Within r2SCAN, H at an interstitial site in amorphous In-Zn oxide (In:Zn = 2:1 at. ratio) (charge state +1, hydroxyl group, O–Zn bonds 2.05 and 2.30 Å, O–In bond 2.21 Å, nearest H···O contact 1.73 Å) (remark: a learned potential made the glass; this method's wavenumbers just missed their lab check) is found to have a harmonic O-H stretching frequency of 3115 cm-1, an O–H bond distance of 0.996 Å and a q_Bader(H) of 0.61 e.
a-In-Ga-Zn-O (In:Ga:Zn = 2:1:1) containing an H_i defect (q = -1, O–H group with O–Zn = 2.05 Å, O–In = 2.23, 2.25 Å, H···O = 1.99 Å to the next O) was studied in r2SCAN (remark: a learned potential made the glass; this method's wavenumbers just missed their lab check), where its harmonic O-H stretching frequency equals 3453 cm-1, its O–H bond distance equals 0.979 Å and its q_Bader(H) equals 0.59 e.
Within r2SCAN, a-In-Ga-Zn-O (In:Ga:Zn = 3:1:1) containing an H_i defect (charge state q = -1, hydroxyl with r(O–Ga) = 2.07, 2.23 Å, r(O–In) = 2.26 Å and r(H···O) = 1.82 Å to the next O) (remark: a learned potential made the glass; this method's wavenumbers just missed their lab check) is found to have a harmonic O-H stretching frequency of 3319 cm-1, an O–H bond distance of 0.984 Å and a q_Bader(H) of 0.60 e.
interstitial H in amorphous InGaZnO4 (cooled at 3 K/ps) (charge -1, as a hydroxyl whose O is bonded to Zn at 2.08 Å, In at 2.15 Å, In at 2.43 Å, with the next O 2.22 Å from H) was studied in r2SCAN (remark: a learned potential made the glass; this method's wavenumbers just missed their lab check), where its harmonic O-H stretching frequency equals 3684 cm-1, its O–H bond distance equals 0.968 Å and its q_Bader(H) equals 0.57 e.
a-In-Ga-Zn-O (In:Ga:Zn = 3:2:1) containing an H_i defect (charge state -1, hydroxyl group, bonds O–Ga 2.02 Å, O–Zn 2.19 Å, O–In 2.34 Å, nearest H···O contact 2.28 Å) was studied in r2SCAN (remark: a learned potential made the glass; this method's wavenumbers just missed their lab check), where its harmonic O-H stretching frequency equals 3624 cm-1, its O–H bond distance equals 0.973 Å and its q_Bader(H) equals 0.60 e.
a-In-Ga-Sn-O (In:Ga:Sn = 4:1:1) containing an H_i defect (charge state -1, H forms a hydroxyl on an O with three In neighbours (2.29, 2.31, 2.31 Å), nearest other O 1.96 Å from H) was studied in r2SCAN (remark: a learned potential made the glass; this method's wavenumbers just missed their lab check), where its harmonic O-H stretching frequency equals 3439 cm-1, its O–H bond distance equals 0.981 Å and its q_Bader(H) equals 0.59 e.
Within r2SCAN, H at an interstitial site in amorphous In-Ga oxide (In:Ga = 2:1 at. ratio) (charge state -1, H forms a hydroxyl on an O with three In neighbours (2.17, 2.29, 2.38 Å), nearest other O 1.74 Å from H) (remark: a learned potential made the glass; this method's wavenumbers just missed their lab check) is found to have a harmonic O-H stretching frequency of 3323 cm-1, an O–H bond distance of 0.985 Å and a q_Bader(H) of 0.60 e.
Within r2SCAN, H at an interstitial site in amorphous In-Zn oxide (In:Zn = 1:3 at. ratio) (q = +1, hydroxyl site: O coordinated by Zn (1.91 Å), Zn (1.93 Å), next O 1.73 Å away from H) (remark: a learned potential made the glass; this method's wavenumbers just missed their lab check) is found to have a harmonic O-H stretching frequency of 3158 cm-1, an O–H bond distance of 0.992 Å and a q_Bader(H) of 0.62 e.
Within r2SCAN, a-In-Ga-Zn-O (In:Ga:Zn = 2:1:3) containing an H_i defect (charge state -1, OH group bound to Ga (1.95 Å) and In (2.15 Å) through O, H···O distance to the next O 1.63 Å) (remark: a learned potential made the glass; this method's wavenumbers just missed their lab check) is found to have a harmonic O-H stretching frequency of 2813 cm-1, an O–H bond distance of 1.011 Å and a q_Bader(H) of 0.62 e.
Within r2SCAN, H at an interstitial site in amorphous Ga-Zn oxide (Ga:Zn = 5:1 at. ratio) (q = +1, hydroxyl site: O coordinated by Ga (1.86 Å), Ga (2.04 Å), next O 1.55 Å away from H) (remark: a learned potential made the glass; this method's wavenumbers just missed their lab check) is found to have a harmonic O-H stretching frequency of 2851 cm-1, an O–H bond distance of 1.007 Å and a q_Bader(H) of 0.63 e.
H at an interstitial site in amorphous Ga-Zn oxide (Ga:Zn = 2:1 at. ratio) (q = +1, O–H group with O–Ga = 1.89 Å, O–Zn = 2.15, 2.15 Å, H···O = 2.31 Å to the next O) was studied in r2SCAN (remark: a learned potential made the glass; this method's wavenumbers just missed their lab check), where its harmonic O-H stretching frequency equals 3548 cm-1, its O–H bond distance equals 0.977 Å and its q_Bader(H) equals 0.61 e.
interstitial H in amorphous In-Zn oxide (In:Zn = 1:5) (charge +1, as a hydroxyl whose O is bonded to Zn at 2.01 Å, Zn at 2.08 Å, In at 2.25 Å, with the next O 1.79 Å from H) was studied in r2SCAN (remark: a learned potential made the glass; this method's wavenumbers just missed their lab check), where its harmonic O-H stretching frequency equals 3219 cm-1, its O–H bond distance equals 0.991 Å and its q_Bader(H) equals 0.62 e.
Within r2SCAN, a-In-Ga-Zn-O (In:Ga:Zn = 3:1:2) containing an H_i defect (q = -1, O–H group with O–Ga = 1.92 Å, O–In = 2.24, 2.27 Å, H···O = 1.46 Å to the next O) (remark: a learned potential made the glass; this method's wavenumbers just missed their lab check) is found to have a harmonic O-H stretching frequency of 2285 cm-1, an O–H bond distance of 1.041 Å and a q_Bader(H) of 0.63 e.
H interstitial in amorphous In₂O₃ (charge state +1, H forms a hydroxyl on an O with three In neighbours (2.16, 2.33, 2.34 Å), nearest other O 2.33 Å from H) was studied in r2SCAN (remark: a learned potential made the glass; this method's wavenumbers just missed their lab check), where its harmonic O-H stretching frequency equals 3717 cm-1, its O–H bond distance equals 0.967 Å and its q_Bader(H) equals 0.58 e.
interstitial H in amorphous In-Ga-Zn oxide (In:Ga:Zn = 1:2:1) (charge +1, as a hydroxyl whose O is bonded to Ga at 1.89 Å, In at 2.23 Å, with the next O 2.15 Å from H) was studied in r2SCAN (remark: a learned potential made the glass; this method's wavenumbers just missed their lab check), where its harmonic O-H stretching frequency equals 3573 cm-1, its O–H bond distance equals 0.975 Å and its q_Bader(H) equals 0.62 e.
Within r2SCAN, interstitial H in amorphous In-Ga-Zn oxide (In:Ga:Zn = 1:3:6) (charge +1, as a hydroxyl whose O is bonded to Zn at 2.05 Å, Zn at 2.06 Å, Zn at 2.09 Å, with the next O 1.66 Å from H) (remark: a learned potential made the glass; this method's wavenumbers just missed their lab check) is found to have a harmonic O-H stretching frequency of 2940 cm-1, an O–H bond distance of 1.005 Å and a q_Bader(H) of 0.62 e.